Calculated properties

MoSi in P2_13, no. 198, Ga substitutional on Si, Ga doping level: 6.25% by r²SCAN+rVV10 (remark: doubtful: the average over energy may be far from the value at the Fermi level itself, and can even change the other way) → density of states within about 0.4 eV of the Fermi level 0.611 states/eV per atom
NiPtFeMn in Pmm2, no. 25, Pb substitutional on Pt, 1 in every 8 substituted by GGA-PBE → density of states within about 0.4 eV of the Fermi level 0.978 states/eV per atom, spin polarisation near the Fermi level -0.16 %, net spin moment of the cell 0.391 μB, largest spin moment on one atom 3.425 μB
Ni2PdCoFe6 in P4mm, no. 99 by GGA-PBEsol → density of states within about 0.4 eV of the Fermi level 0.995 states/eV per atom, spin polarisation near the Fermi level -42.51 %, largest spin moment on one atom 2.760 μB
Ti3Co3Ge2Si in P-6, As substituting for Ge (next to 3 Co and 6 Ti), 16.7% As by GGA-PBEsol → density of states within about 0.4 eV of the Fermi level 0.774 states/eV per atom
IrRu4 in P-3m1, no. 164, Mn substitutional on Ru (site 3 of 4), Mn doping level: 4.17% by GGA-PBE → density of states within about 0.4 eV of the Fermi level 0.894 states/eV per atom, spin polarisation near the Fermi level 0.06 %, net spin moment of the cell 0.466 μB, largest spin moment on one atom 0.959 μB
SnNbS3Se in P3m1, no. 156, W substitutional on Nb, 1 in every 4 substituted by rev-vdW-DF2 → density of states within about 0.4 eV of the Fermi level 0.324 states/eV per atom
Ni9Fe2Mn in P4/mmm, no. 123 by LDA → density of states within about 0.4 eV of the Fermi level 0.929 states/eV per atom, spin polarisation near the Fermi level -28.36 %, largest spin moment on one atom 2.986 μB
NbTaN2 in Pmma, no. 51 by LAK → density of states within about 0.4 eV of the Fermi level 0.143 states/eV per atom
Al5Nb3 in Pmmm, no. 47, neutral missing Al atom (site 1 of 4), supercell of 32 atoms by GGA-PBE → density of states within about 0.4 eV of the Fermi level 0.519 states/eV per atom
PtPd3Ge4 in Pm, no. 6 by GGA-PBEsol → density of states within about 0.4 eV of the Fermi level 0.274 states/eV per atom, energy of mixing from PtGe and PdGe in the Pnma structure -6.732 meV/atom
Sn2CuAuNi4 in R-3m, no. 166 by GGA-PBEsol → density of states within about 0.4 eV of the Fermi level 0.551 states/eV per atom
NiSi2 in Fm-3m, Co substituting for Ni, 1 in 16 by r²SCAN (remark: doubtful) → density of states within about 0.4 eV of the Fermi level 0.270 states/eV per atom
Al9SrBa4 in R3m, no. 160 by GGA-PBE → density of states within about 0.4 eV of the Fermi level 0.495 states/eV per atom, energy of mixing from Sr5Al9 and Ba5Al9 in the R-3m structure -3.627 meV/atom
GeSi5C5Sn in P3m1, no. 156 by vdW-DF-C09 → density of states within about 0.4 eV of the Fermi level 0.116 states/eV per atom
PdPtSe3Te in P2_1, no. 4 by LDA → density of states within about 0.4 eV of the Fermi level 0.293 states/eV per atom
SnZrTe4 in P-3m1, no. 164 by r²SCAN+rVV10 → density of states within about 0.4 eV of the Fermi level 0.335 states/eV per atom